Simulation summary

At the r²SCAN level, Y2Al3Si2 (C2/m) (biaxial ε∥ = -3.6%, (100) plane) shows an electronic DOS in a window of about ±0.2 eV centered on the Fermi energy of 0.279 states/eV per atom, an energy difference ΔE with respect to the unstrained lattice of 35.72 meV/atom and a mean in-plane normal stress in the tension-positive convention of -8.739 GPa. According to r²SCAN, Ba3Ga2Ge2 (Immm) (biaxial ε∥ = -1.2%, (001) plane) has an electronic DOS in a window of about ±0.2 eV centered on the Fermi energy of 0.356 states/eV per atom, an energy difference ΔE with respect to the unstrained lattice of 2.543 meV/atom and a mean in-plane normal stress in the tension-positive convention of -1.004 GPa. At the PBEsol+SOC level, Pb2MgNSb (P4/mmm) shows an electronic DOS in a window of about ±0.2 eV centered on the Fermi energy of 0.353 states/eV per atom. According to SCAN, Rb3RhO4 (I4/mmm) (remark: doubtful: the run may have ended in a false, metastable or unconverged electronic or spin state) has an electronic DOS in a window of about ±0.2 eV centered on the Fermi energy of 1.465 states/eV per atom and a largest single-site spin moment (m_max) of 0.001 μB. At the PBEsol level, V3Fe4 (I4/mmm) (remark: doubtful) shows an electronic DOS in a window of about ±0.2 eV centered on the Fermi energy of 0.617 states/eV per atom, a degree of spin polarisation around EF of 2.90 % and a largest single-site spin moment (m_max) of 1.946 μB. According to PBEsol, ordered Mo0.5W0.5Al3 (C2/m) (remark: doubtful) has an electronic DOS in a window of about ±0.2 eV centered on the Fermi energy of 0.503 states/eV per atom. According to r²SCAN, Sc4Ag2TlAl (R-3m) has an electronic DOS in a window of about ±0.2 eV centered on the Fermi energy of 0.653 states/eV per atom. At the PBEsol level, CrRuPd6 (P4/mmm) shows an electronic DOS in a window of about ±0.2 eV centered on the Fermi energy of 1.478 states/eV per atom, a degree of spin polarisation around EF of 13.52 % and a largest single-site spin moment (m_max) of 3.047 μB. According to r²SCAN, TaCoPtAl5 (Pmm2) (in the unit cell of TaCoNiAl5) has an electronic DOS in a window of about ±0.2 eV centered on the Fermi energy of 0.353 states/eV per atom, a G_VRH of 99.38 GPa, an isotropic Young's modulus in the Voigt–Reuss–Hill (VRH) scheme of 253.8 GPa, a Poisson's ratio (Voigt–Reuss–Hill average) of 0.277, a polycrystalline P-wave velocity of 6.129 km s⁻¹ and a S-wave velocity of the polycrystalline material of 3.405 km s⁻¹. At the PBEsol level, PrNiGe (P63/mmc) shows an electronic DOS in a window of about ±0.2 eV centered on the Fermi energy of 2.693 states/eV per atom, a degree of spin polarisation around EF of 57.09 % and a largest single-site spin moment (m_max) of 1.729 μB. At the PBEsol level, Ni2AuZn (I4/mmm) (-2.25% biaxial strain in the (001) plane, other dimensions held) (remark: doubtful: the average over energy may be far from the value at the Fermi level itself, and can even change the other way) shows an electronic DOS in a window of about ±0.2 eV centered on the Fermi energy of 0.838 states/eV per atom. At the r²SCAN level, IrPt2PdSi4 (Pm) shows an electronic DOS in a window of about ±0.2 eV centered on the Fermi energy of 0.219 states/eV per atom. At the vdW-DF-cx level, Rh2VAl (Fm-3m) shows an electronic DOS in a window of about ±0.2 eV centered on the Fermi energy of 1.340 states/eV per atom, a mean carrier speed at the Fermi energy of 1.815 10⁵ m/s, a degree of spin polarisation around EF of 61.47 % and a largest single-site spin moment (m_max) of 1.129 μB. According to r²SCAN, Au6NiBi (P4/mmm) has an electronic DOS in a window of about ±0.2 eV centered on the Fermi energy of 0.378 states/eV per atom, a G_VRH of 6.11 GPa, an isotropic Young's modulus in the Voigt–Reuss–Hill (VRH) scheme of 18.05 GPa, a C11 of 135.5 GPa, a C12 of 123.2 GPa and a C13 of 121.5 GPa. According to r²SCAN, Hf2Ga3 (Cmcm) (+1.5% uniaxial strain along [010], other dimensions held) has an electronic DOS in a window of about ±0.2 eV centered on the Fermi energy of 0.325 states/eV per atom. At the PBEsol+SOC level, U2Ir2Ga (P4/mbm) shows an electronic DOS in a window of about ±0.2 eV centered on the Fermi energy of 2.101 states/eV per atom, a largest single-site spin moment (m_max) of 0.286 μB and a magnitude of the largest atomic orbital magnetic moment of 0.482 μB. According to LDA, TiMnCoPt (Pmmm) has an electronic DOS in a window of about ±0.2 eV centered on the Fermi energy of 0.925 states/eV per atom, a mean carrier speed at the Fermi energy of 3.560 10⁵ m/s, a degree of spin polarisation around EF of -23.58 % and a largest single-site spin moment (m_max) of 1.871 μB. According to LDA, Ta2Nb4FeIr (Pm) (in the unit cell of Ta2V4FeIr) has an electronic DOS in a window of about ±0.2 eV centered on the Fermi energy of 0.713 states/eV per atom. According to PBEsol, MnFePtNi (P4mm) (under 3 GPa) (remark: not the ground state) has an electronic DOS in a window of about ±0.2 eV centered on the Fermi energy of 1.272 states/eV per atom, a mean carrier speed at the Fermi energy of 2.191 10⁵ m/s, a degree of spin polarisation around EF of -67.51 % and a largest single-site spin moment (m_max) of 3.427 μB. According to LDA, ordered In0.6Ga0.4P0.2Sb0.8 (Imm2) has an electronic DOS in a window of about ±0.2 eV centered on the Fermi energy of 0.039 states/eV per atom. According to LDA, ordered Sn2.5Si0.5C2 (R3m) (remark: doubtful: the k-mesh, or the interpolation on it, may be too coarse) has an electronic DOS in a window of about ±0.2 eV centered on the Fermi energy of 0.353 states/eV per atom. According to PBEsol, MnFe3Sn4 (R3) has an electronic DOS in a window of about ±0.2 eV centered on the Fermi energy of 0.970 states/eV per atom, a degree of spin polarisation around EF of -56.03 % and a largest single-site spin moment (m_max) of 2.576 μB. At the LDA level, SnGe4C (Cm) (-1.5% uniaxial strain along [001]) shows an electronic DOS in a window of about ±0.2 eV centered on the Fermi energy of 0.099 states/eV per atom. According to TASK, WTi2Al3 (Amm2) has an electronic DOS in a window of about ±0.2 eV centered on the Fermi energy of 0.574 states/eV per atom. At the PBEsol level, NbWRuNi5 (Pmm2) shows an electronic DOS in a window of about ±0.2 eV centered on the Fermi energy of 1.240 states/eV per atom. According to revTPSS, La2Rh4FeSb3 (P-4m2) (in the unit cell of La2Rh4FeAs3) has an electronic DOS in a window of about ±0.2 eV centered on the Fermi energy of 0.587 states/eV per atom, a degree of spin polarisation around EF of -11.42 % and a largest single-site spin moment (m_max) of 2.737 μB. According to PBEsol, CoPtCu5 (R3m) (in the unit cell of CoPtNi5) has an electronic DOS in a window of about ±0.2 eV centered on the Fermi energy of 0.499 states/eV per atom, a degree of spin polarisation around EF of -34.07 % and a largest single-site spin moment (m_max) of 1.518 μB. At the TASK level, RaCrS2 (P4/nmm) (biaxial ε∥ = +3%, (001) plane) shows an electronic DOS in a window of about ±0.2 eV centered on the Fermi energy of 0.175 states/eV per atom, a degree of spin polarisation around EF of 100 % and a largest single-site spin moment (m_max) of 3.856 μB. At the r²SCAN level, Cu7Sn3 (C2/m) (uniaxially strained by +1.5% along [001]) shows an electronic DOS in a window of about ±0.2 eV centered on the Fermi energy of 0.289 states/eV per atom. At the r²SCAN level, BaCaSnBiO6 (F-43m) shows an electronic DOS in a window of about ±0.2 eV centered on the Fermi energy of 0.107 states/eV per atom. According to r2SCAN-L, Rh2NiCuAl4 (Amm2) has an electronic DOS in a window of about ±0.2 eV centered on the Fermi energy of 0.387 states/eV per atom. According to TM, Ba2IrO6 (Fm-3m) (biaxial ε∥ = +3%, (110) plane) has an electronic DOS in a window of about ±0.2 eV centered on the Fermi energy of 0.658 states/eV per atom.